Compound; Space group; Method; Result
Cd(OH)Br; C2/m; r2SCAN+rVV10; "density 5.16 g/cm³; energy above competing phases -21 meV/atom; cohesive energy 3.17 eV/atom"
K16ZrPb12O4; P-43n, No. 218; r2SCAN+rVV10; "density 4.93 g/cm³; energy above competing phases 81 meV/atom; cohesive energy 2.89 eV/atom"
SnBrF; Pnma, No. 62; r2SCAN+rVV10; "density 4.47 g/cm³; energy above competing phases 31 meV/atom; cohesive energy 3.57 eV/atom"
SrLa4Cd2; I4/mmm, No. 139; DFT-r2SCAN; "density 6.01 g/cm³; cohesive energy 3.01 eV/atom"